Calculated properties

Compound & Symmetry & Theory & S-wave velocity of the polycrystalline material [km s⁻¹] & Debye temperature from elastic wave velocities [K] \\
\hline
Nb10FeCo & I4/mmm & PET-OMat-S (machine-learned potential) & 1.748 & 229.7 \\
Co3CuNi & Cm & EAM (force field) & 2.755 & 410.6 \\
V3SiGe5 & C2 & PET-MAD-S 1.6 (machine-learned potential) & 4.014 & 546.9 \\
CaAgCu2Ni2 & Imm2 & r²SCAN & 2.604 & 357.0 \\
Si2Ge3C3 & Cm & r²SCAN & 5.107 & 701.1 \\
Sc5In3C4S4 & Cm & PET-OMat-S (machine-learned potential) & 3.763 & 493.4 \\
AgAu5Cu10 & Immm & EAM (force field) & 1.380 & 193.4 \\
PdRh3Ni & Cm & SevenNet-l3i5 (machine-learned potential) & 2.635 & 366.3 \\
Mg4TeS3 & Cm & PBEsol & 2.374 & 272.6 \\
TiRu2NiAlSi & I4mm & PET-OMat-S (machine-learned potential) & 3.452 & 486.4 \\
PbSn2S2Se & Cmc21 & PBEsol & 1.847 & 206.2 \\
RhCo4 & I4/mmm & PBEsol & 3.356 & 498.9 \\
MgZnGa4Se6Te2 & C2 & PET-OMat-S (machine-learned potential) & 2.064 & 226.0 \\
Ca4Pb6As6O24BrCl & P-3 & MACE-MPA-0 (machine-learned potential) & 2.151 & 283.0 \\
Hf5Ti3Zn2 & Amm2 & PET-MAD-S 1.6 (machine-learned potential) & 1.766 & 220.8 \\
FeNiRh4S8 & F-43m & MACE-MPA-0 (machine-learned potential) & 2.757 & 361.4 \\
Mg4La4Zn3CdIn4 & P-43m & PBEsol & 2.219 & 254.7 \\
NbTa7Mo & Imm2 & SevenNet-l3i5 (machine-learned potential) & 1.367 & 176.5 \\
Zn4SiGe3As8 & C2 & SevenNet-l3i5 (machine-learned potential) & 1.999 & 233.8 \\
Pt12SnPb3 & Im-3m & PET-OMAD-S (machine-learned potential) & 1.586 & 208.8 \\
Fe5Sn & P-3m1 & PBEsol & 2.768 & 398.6 \\
Ta3V2Ni & Cmmm & PET-OMat-S (machine-learned potential) & 1.881 & 254.6 \\
Sr4Cd2Bi3Sb & Cm & MACE-MPA-0 (machine-learned potential) & 1.507 & 152.7 \\
ZrNbW4Cr2N4 & I4mm & SevenNet-0 (machine-learned potential) & 2.722 & 401.5 \\